Calculated properties

We ran DFT (r2SCAN) on Ti5In2Sb in I4/mmm, #139 and found that its V/N is 18.3 A^3/atom.

We ran DFT (r2SCAN) on Zr3Rh2CuAl3 in P-62m and found that its mean Bader charge on zirconium atoms is 1.57 e, its mean Bader charge on rhodium atoms is -2.38 e, its mean Bader charge on copper atoms is -2.55 e and its mean Bader charge on aluminum atoms is 0.87 e.

When CsYFeCl6 in C2, #5 is calculated with r2SCAN+U+rVV10, the closest Fe–Cl contact distance is 2.49 Å, the closest Y–Cl contact distance is 2.62 Å and the closest Cs–Cl contact distance is 3.43 Å.

When HfZr3N in Pm-3m, #221 is calculated with DFT (r2SCAN), the density of states at the Fermi level with spin-orbit coupling is 0.87 per eV per atom and the E_coh (SOC) is 6.30 eV/atom.

We ran DFT (r2SCAN) on Sc4AgGa12 in Im-3m, #229 and found that its C11 is 137 GPa, its C12 is 60.4 GPa and its C44 is 40.9 GPa.

We ran r2SCAN+rVV10 on ZrGeTe3Se in Cmc21 and found that its V/N is 28.1 A^3/atom.

When Ni3Cu in R-3m, #166 is calculated with DFT (r2SCAN), the V/N is 10.7 A^3/atom.

We ran r2SCAN+rVV10 on C13H13ClN2O3 in P2_1, #4 and found that its formation energy is -0.28 eV/atom.

When Tl2Cu3FeTe4 in C222, #21 is calculated with r2SCAN+rVV10, the hull distance is 2 meV/atom, the cohesive energy per atom is 3.39 eV/atom, the ρ is 7.77 g/cm3 and the E_form (SOC) is -0.150 eV/atom.

We ran r2SCAN shifted to the HSE06 gap on CaNiOTe in P2_1/m, #11 and found that its computed energy difference ΔE (absorption onset minus band gap) is 0.20 eV, its photon energy hν at the 10 per micron onset of direct absorption is 1.60 eV and its maximum theoretical PV efficiency for a 0.5-micrometer-thick absorber (direct absorption only) is 26.4 %.

We ran DFT (r2SCAN) on CaLaCuSeS2 in Cmcm, #63 and found that its hull distance is 69 meV/atom, its cohesive energy per atom is 4.90 eV/atom and its ρ is 4.46 g/cm3.

When Sc2GaAlC in P4/mmm is calculated with DFT (r2SCAN), the number of electrons in occupied 3d states per Sc atom is 1.8, the centroid of the occupied Sc 3d PDOS (E_F = 0) is -2.43 eV, the number of electrons in occupied 4s states per Ga atom is 1.2, the centroid of the occupied Ga 4s PDOS (E_F = 0) is -6.38 eV, the number of electrons in occupied 4p states per Ga atom is 2.6 and the centroid of the occupied Ga 4p PDOS (E_F = 0) is -1.98 eV.

When Ag3CrTi3S8 in R-3m, #166 is calculated with DFT (r2SCAN), the formation energy is -1.02 eV/atom.

We ran r2SCAN with spin–orbit coupling on BaSr2TeO6 in R-3, #148 and found that its spin splitting of the valence band is 0.00 meV, its coefficient α of the SOC-induced valence-band spin splitting is 0.00 eV Å, its conduction band spin-splitting energy is 0.00 meV and its conduction band spin splitting parameter α_c is 0.00 eV Å.

When SrSc4Pd5 in P4/mmm is calculated with DFT (r2SCAN), the Sr 4d contribution to N(E_F) in states per eV per Sr atom is 0.64, the Sc 3d contribution to N(E_F) in states per eV per Sc atom is 0.64 and the Pd 4d contribution to N(E_F) in states per eV per Pd atom is 0.13.

When AuSn4Te5 in I4/mmm, #139 is calculated with r2SCAN+rVV10, the small-sphere absorption in water over the 400–700 nm range is 9.6 μm²/μm³ and the small-sphere absorption in water over the 700–1350 nm range is 2.0 μm²/μm³.

When FeRh2Pt in Pmm2 is calculated with DFT (r2SCAN), the real part of the dielectric constant at a wavelength of 633 nm is -18 and the imaginary part of the dielectric constant at a wavelength of 633 nm is 39.

We ran r2SCAN+rVV10 on K2NpSnS4 in P2/m, #10 and found that its electron DOS effective mass is 12 m₀, its effective conduction band density of states (300 K) is 1e+21 cm^-3, its ΔE to next CB (same spin) is 0.00 eV, its valence-band hole effective mass is 0.82 m₀, its DOS effective mass m*_DOS (holes) is 1.1 m₀ and its N_V (300 K) is 3e+19 cm^-3.

When Zr4C3N in R-3m, #166 is calculated with DFT (r2SCAN), the DOS at the Fermi level is 0.14 per eV per atom.

We ran DFT (r2SCAN) on La2CoAl4Ge2 in I4/mmm, #139 and found that its La 5d contribution to N(E_F) in states per eV per La atom is 0.51, its La 4f contribution to N(E_F) in states per eV per La atom is 0.083, its Co 3d contribution to N(E_F) in states per eV per Co atom is 0.25, its Al 3p contribution to N(E_F) in states per eV per Al atom is 0.081, its Ge 4s contribution to N(E_F) in states per eV per Ge atom is 0.007 and its Ge 4p contribution to N(E_F) in states per eV per Ge atom is 0.18.

When SrLaY2Se4 in P2/m, #10 is calculated with r2SCAN+rVV10, the V/N is 26.1 A^3/atom.

We ran r2SCAN shifted to the HSE06 gap with spin–orbit coupling on TlAgPb2Cl6 in R3, #146 and found that its photon energy hν at the 1 per micron onset of direct absorption is 3.28 eV, its computed energy difference ΔE (absorption onset minus band gap) is 0.13 eV, its photon energy hν at the 10 per micron onset of direct absorption is 3.72 eV, its direct optical absorption coefficient α at λ = 589 nm is 0.00 per μm and its maximum theoretical PV efficiency for a 0.5-micrometer-thick absorber (direct absorption only) is 2.2 %.

We ran DFT (r2SCAN) on Mg2Pd3Ag2 in R-3m, #166 and found that its small-sphere absorption in water over the 400–700 nm range is 27 μm²/μm³ and its small-sphere absorption in water over the 700–1350 nm range is 5.1 μm²/μm³.

When PuS2I2 in C2/m is calculated with r2SCAN+rVV10, the largest magnetic moment from the spin density integrated over an atomic sphere is 4.19 μ_B.

When Rh(SH)S in R3m, #160 is calculated with r2SCAN with spin–orbit coupling, the spin splitting of the valence band is 18 meV and the conduction band spin-splitting energy is 8 meV.

We ran r2SCAN+U on SrMgCo(PO4)2 in P-1, #2 and found that its closest P–O contact distance is 1.51 Å, its closest Co–O contact distance is 1.97 Å, its closest Mg–O contact distance is 2.01 Å and its closest Sr–O contact distance is 2.52 Å.

We ran r2SCAN+U on CoCr2Ti3(PO4)6 in P1, #1 and found that its N_V (300 K) is 5.6e+20 cm^-3, its VB1–VB2 splitting in the spin channel of the VBM is 0.52 eV and its energy distance to the opposite-spin VBM is 1.14 eV.

We ran DFT (r2SCAN) on Ba2Au3InAl4 in P-4m2 and found that its density of states at the Fermi level with spin-orbit coupling is 0.49 per eV per atom.

When NaTlSr2Cl6 in R3, #146 is calculated with r2SCAN+rVV10 shifted to the HSE06 gap, the n(E ⊥ c) at 589 nm is 1.73 and the c-axis refractive index at 589 nm is 1.71.

When K3Ba2OsO6 in C2/m, #12 is calculated with r2SCAN shifted to the HSE06 gap, the long-wavelength refractive index is 1.95, the high-frequency dielectric constant is 3.79, the index of refraction n for 589 nm light is 2.02, the Δn (long-wavelength limit) is 0.061, the birefringence at 589 nm is 0.067 and the reciprocal dispersive power is 13.

We ran r2SCAN+rVV10 on Fr2RbScI6 in Fm-3m and found that its V/N is 48.7 A^3/atom.

When Y3Ru2In in P4/mmm, #123 is calculated with DFT (r2SCAN), the C11 is 168 GPa, the C12 is 51.9 GPa, the C13 is 68.8 GPa, the C33 is 111 GPa, the C44 is 41.3 GPa and the C66 is 41.1 GPa.